Task: estimate the r²SCAN result for SnPt₅La (R3̄m).
Answer: density 15.57 g/cm³, energy above competing phases 44 meV/atom, cohesive energy 5.86 eV/atom and states at Fermi level 0.70 per eV per atom

Task: estimate the r²SCAN result for La₂O₅Se (Cmc2₁).
Answer: density 5.62 g/cm³ and cohesive energy 5.82 eV/atom

Task: estimate the r²SCAN result for L21 InTiPd₂.
Answer: density 9.51 g/cm³, energy above competing phases -33 meV/atom, cohesive energy 4.44 eV/atom and states at Fermi level 0.84 per eV per atom

Task: estimate the r2SCAN+rVV10 result for LuOF (P4/nmm).
Answer: density 9.07 g/cm³, energy above competing phases 110 meV/atom and cohesive energy 6.86 eV/atom